{"compound": "bond-breaking step CH3OH* → CH3O* + H* on chlorine-precovered ruthenium (0001), 5.9 Cl nm⁻²", "system": "slab cell with a surface area of 1.02 nm²", "method": "RPBE//rev-vdW-DF2", "intrinsic activation energy of the surface step, from the adsorbed reactant [eV]": 1.07, "E_a of the reverse step, with the products adsorbed apart as the reference [eV]": 0.80, "ΔE_a,app (covered − clean), with gas-phase reference states [eV]": 0.19}
{"compound": "reaction Al(N(CH3)2)(acac)* → Al(acac)* + N(CH3)2* on Al-terminated Ni2Al3(10-11)", "system": "acac: acetylacetonate", "method": "optB88-vdW//rev-vdW-DF2", "remark": "the same calculation in rev-vdW-DF2 missed its lab check", "intrinsic activation energy of the surface step, from the adsorbed reactant [eV]": 0.60}
{"compound": "CCF3(a) → CCF2(a) + F(a) on the Rh(100) facet", "method": "optB88-vdW//rev-vdW-DF2", "remark": "the same calculation in rev-vdW-DF2 missed its lab check", "intrinsic activation energy of the surface step, from the adsorbed reactant [eV]": 0.93}
{"compound": "*Hf(NH2)F → *Hf(NH2) + *F on the Hf/N-terminated HfN(100) facet", "method": "rev-vdW-DF2", "remark": "this method missed its lab check", "intrinsic activation energy of the surface step, from the adsorbed reactant [eV]": 1.66}
{"compound": "reaction Al(C2H5)(Cp)* → Al(Cp)* + C2H5* on Al-terminated NiAl(100)", "method": "r2SCAN+rVV10//rev-vdW-DF2", "remark": "the same calculation in rev-vdW-DF2 missed its lab check; an adsorbate's ring lies on the surface, and has nearly left its metal", "intrinsic activation energy of the surface step, from the adsorbed reactant [eV]": 0.49}
{"compound": "the reaction CpH* → (Cp)* + H* on Al-terminated D023-ZrAl3(110)", "method": "rev-vdW-DF2", "remark": "this method missed its lab check", "intrinsic activation energy of the surface step, from the adsorbed reactant [eV]": 0.87, "E_TS − E(gas-phase reactant) [eV]": -0.32}
{"compound": "surface reaction cyclo[CH(SiH)CHCHCHCH]* → (Cp)* + SiH* over the (131) surface of C54-type TiSi2, Si/Ti-terminated, axis setting a < b < c", "method": "optB88-vdW//rev-vdW-DF2", "remark": "the same calculation in rev-vdW-DF2 missed its lab check", "intrinsic activation energy of the surface step, from the adsorbed reactant [eV]": 0.14}
{"compound": "*CH3CH2CH2 → *CH3CHCH2 + *H on the Co/Si-terminated CoSi2(110) facet", "method": "optB88-vdW//rev-vdW-DF2", "remark": "the same calculation in rev-vdW-DF2 missed its lab check", "intrinsic activation energy of the surface step, from the adsorbed reactant [eV]": 0.84}
{"compound": "reaction cyclo[CCHCHCHCH]* → CHCHCHCHC* on Si-terminated HfSi(210) (axes b < c < a)", "method": "rev-vdW-DF2", "remark": "this method missed its lab check; a much lower path may exist", "intrinsic activation energy of the surface step, from the adsorbed reactant [eV]": 1.84}
{"compound": "the reaction MoO2(acac)2* → MoO(acac)2* + O* on Mo(111)", "system": "acac: acetylacetonate", "method": "optB88-vdW//rev-vdW-DF2", "remark": "the same calculation in rev-vdW-DF2 missed its lab check; only an estimate, as no saddle converged", "intrinsic activation energy of the surface step, from the adsorbed reactant [eV]": 0.50, "E_TS − E(gas-phase reactant) [eV]": -6.37}
{"compound": "reaction Ir(Me-amd)(CO)2* → Ir(CO)2* + Me-amd* on Ir(111) precovered with 1.9 Me-amd per nm²", "system": "1.61 nm² cell, Me-amd: N,N'-dimethylacetamidinate", "method": "optB88-vdW//rev-vdW-DF2", "remark": "the same calculation in rev-vdW-DF2 missed its lab check on clean surfaces' barriers; DFT didn't follow the whole path", "intrinsic activation energy of the surface step, from the adsorbed reactant [eV]": 0.23, "E_TS − E(gas-phase reactant) [eV]": -2.88, "ΔE_a,app (covered − clean), with gas-phase reference states [eV]": 0.15}
{"compound": "Ni(CH2CHCH2)2* → Ni(CH2CHCH2)* + CH2CHCH2* on Ni-terminated δ-Ni2Si(100) (lattice parameters b < a < c)", "method": "r2SCAN+rVV10//rev-vdW-DF2", "remark": "the same calculation in rev-vdW-DF2 missed its lab check", "intrinsic activation energy of the surface step, from the adsorbed reactant [eV]": 0.33}
{"compound": "reaction SiHCl3* → SiHCl2* + Cl* on Si-terminated IrSi(011) (axes b < a < c) precovered with 3.8 PF3 per nm²", "system": "slab cell with a surface area of 1.57 nm²", "method": "rev-vdW-DF2", "remark": "this method missed its lab check on clean surfaces' barriers; a lower path, on which other bonds change too, may exist", "intrinsic activation energy of the surface step, from the adsorbed reactant [eV]": 1.23, "E_TS − E(gas-phase reactant) [eV]": 0.89}
{"compound": "reaction Al(C2H5)* → Al* + C2H5* on Al/Cu-terminated θ-CuAl2(101)", "method": "optB88-vdW//rev-vdW-DF2", "remark": "the same calculation in rev-vdW-DF2 missed its lab check", "intrinsic activation energy of the surface step, from the adsorbed reactant [eV]": 0.77}
{"compound": "I abstraction from adsorbed SiI3N(C(CH3)(NCH(CH3)2))(CH(CH3)2) to give adsorbed SiI2N(C(CH3)(NCH(CH3)2))(CH(CH3)2) and adsorbed I on the Ni/Si-terminated NiSi(010) surface (axes b < a < c)", "method": "r2SCAN+rVV10//rev-vdW-DF2", "remark": "the same calculation in rev-vdW-DF2 missed its lab check; the surface itself rearranges; a lower, chelated state may have been missed", "intrinsic activation energy of the surface step, from the adsorbed reactant [eV]": 0.15}
{"compound": "reaction MoH2Cp2* → MoH2(Cp)* + (Cp)* on Si-terminated tetragonal MoSi2(112) precovered with 4.8 CH3 per nm²", "system": "slab cell with a surface area of 1.65 nm²", "method": "optB88-vdW//rev-vdW-DF2", "remark": "the same calculation in rev-vdW-DF2 missed its lab check on clean surfaces' barriers; the surface itself rearranges; the layer rearranges into a higher form than its reference, and a lower one may exist; DFT didn't follow the whole path", "intrinsic activation energy of the surface step, from the adsorbed reactant [eV]": 2.66, "E_TS − E(gas-phase reactant) [eV]": 2.04}
{"compound": "reaction Mo((CH3)3CN)2(N(CH3)2)* → Mo((CH3)3CN)(N(CH3)2)* + (CH3)3CN* on Si-terminated Mo5Si3(110)", "method": "RPBE//rev-vdW-DF2", "intrinsic activation energy of the surface step, from the adsorbed reactant [eV]": 0.36}
{"compound": "reaction Ti(CH3)2Cp2* → Ti(CH3)2(Cp)* + (Cp)* on Si/Ti-terminated Ti5Si3(0001)", "method": "optB88-vdW//rev-vdW-DF2", "remark": "the same calculation in rev-vdW-DF2 missed its lab check; the program warned about an electronic state; the path may rise further; only an estimate, as no saddle converged", "intrinsic activation energy of the surface step, from the adsorbed reactant [eV]": 0.42, "E_TS − E(gas-phase reactant) [eV]": -1.40}